DFT results

Formula; Space group; Theory; Calculated band gap Eg [eV]
trigonal Lu2ZrO2I4; P3m1; HSE06 with spin-orbit coupling; 0.8